* low cristobalite (silica), (100)-oriented surface, 7.6 Å film: HSE06@PBE calculated VBM–CBM gap 7.57 eV [observed: bulk SiO2 (quartz, P3121): band gap = 9.0 eV (approximate)]
* Mg2ZnO3 (space group P-3m1), (10-10) surface, 10.4 Å film: PBE+rVV10L (remark: doubtful: the gap is so narrow that the bands may be crossed or inverted) calculated VBM–CBM gap 0.02 eV
* ordered Sc0.8Al0.2N (space group C2/m, No. 12), neutral vacancy on the N sublattice (next to 1 Al and 5 Sc), 30-atom cell, from the pure elements: PBEsol defect formation enthalpy ΔHf 3.40 eV
* MnP-type nickel monosilicide (space group Pnma, No. 62), (100)-oriented surface, 7.6 Å film: PBE (remark: doubtful: it includes the strain energy of another functional's geometry) surface formation energy 2.20 J m⁻²
* W6C5 (space group C2/m, No. 12), (110)-oriented surface, 13.1 Å film: PBEsol surface formation energy 2.40 J m⁻²
* ordered Hf0.5Ti0.5O2 (space group C2/m, No. 12), (001)-oriented surface, 21.7 Å film: PBEsol E_vac − E_CBM 3.96 eV
* ZrSnS2Se2 (space group Pm), sheet, 2 layers: LDA density of states N(E) averaged over approximately EF ± 0.2 eV 0.188 states/eV per atom
* Mg3SSe2 (space group P3m1, No. 156): r²SCAN cell volume per atom 24.9 Å^3/atom
* ScTaC2 (space group R-3m, No. 166), (11-20)-oriented surface, 6.3 Å film: PBEsol density of states N(E) averaged over approximately EF ± 0.2 eV 0.205 states/eV per atom
* YInN2 (space group P4/mmm, No. 123): MACE-MPA-0 (machine-learned potential) formation energy per atom -0.71 eV/atom
* ZrCuSn2 (space group P4/nmm, No. 129): PBEsol density of states N(E) averaged over approximately EF ± 0.2 eV 0.486 states/eV per atom, polycrystalline shear modulus in the Voigt-Reuss-Hill approximation 49.72 GPa, aggregate Young's modulus Y (VRH) 128.8 GPa, c11 165.2 GPa, c12 80.55 GPa, c13 77.25 GPa
* A15 trichromium silicide: PBE density of states N(E) averaged over approximately EF ± 0.4 eV 0.711 states/eV per atom
* ordered MoS0.25Se1.75 (space group Cm, No. 8): r2SCAN+D3(BJ) mean interlayer d-spacing 6.458 Å
* NbW2S4Se2 (space group Cm), sheet, 1 layer: rev-vdW-DF2 (remark: doubtful: it includes the strain energy of another functional's geometry) formation energy per atom -0.84 eV/atom
* ordered ZnSi0.5Ge0.5As2 (space group I-4, No. 82): HSE03 calculated widest gap in the density of states around EF 1.254 eV, calculated E_gap (HOMO-LUMO) 1.254 eV
* ordered AlAs0.25P0.25Sb0.5 (space group Pm, No. 6): PBEsol density ρ 3.749 g/cm3, mean nearest-neighbor separation 2.474 Å, average distance from As to its 4 nearest neighbors 2.506 Å, average distance from P to its 4 nearest neighbors 2.448 Å
* ordered Hf0.2Ti0.8Se2 (space group P-3m1, No. 164), neutral vacancy on the Ti sublattice (site 2 of 2), 45-atom cell, from the pure elements: PBE+D3(BJ) defect formation enthalpy ΔHf 5.88 eV
* ordered Cd0.25Mg0.25Zn0.5O (space group Pm, No. 6): PBEsol formation energy per atom -1.66 eV/atom
* Cd6Te5Se (space group P31m, No. 157), (10-10)-oriented surface, 20.8 Å film: PBE E_vac − E_CBM 4.35 eV
* AuCu3Sn4 (space group Cmce, No. 64): PW91 (remark: doubtful: it includes the strain energy of another functional's geometry) formation energy per atom 0.04 eV/atom
* MgZn2-type ZrRe2: PBEsol cell volume per atom 17.1 Å^3/atom
* SrAu5 (space group P6/mmm, No. 191), Cs substituting for Sr, 25% Cs: r²SCAN lattice parameter a 5.711 Å, c-axis length 4.601 Å, average distance from the impurity site to the 18 nearest atoms 3.599 Å, relative change in volume per atom 1.835 %
* Be3ZnSTeSe2 (space group Cm, No. 8): PBE formation energy per atom -0.66 eV/atom
* GaAl2Sb3 (space group Imm2, No. 44), (010)-oriented surface, 13.0 Å film: PBEsol calculated VBM–CBM gap 0.52 eV